Simulation summary

* Ca₄Nd₄Cu₃Al₂O₁₆ [Cmcm]: r2SCAN linear response (remark: above the gap, and may be far too high) magnon band width W_mag (linear-response method) 638 meV
* iron(III) oxide [Pmma], transition: Néel: r2SCAN+U linear response (remark: probably too high) magnon band width W_mag (linear-response method) 174 meV, spin-wave speed c from linear-response exchange parameters 27.6 km s⁻¹
* AgNi₄O₅ [C2/m], transition: Néel: r2SCAN+U linear response (remark: above the gap, and may be far too high) magnon band width W_mag (linear-response method) 399 meV
* BiOsO₄ [C2/c]: r2SCAN linear response magnon band width W_mag (linear-response method) 146 meV, paramagnetic Curie temperature θp from linear-response theory -552 K, spin-wave speed c from linear-response exchange parameters 63.9 km s⁻¹, T_N^MFA (linear response) 589 K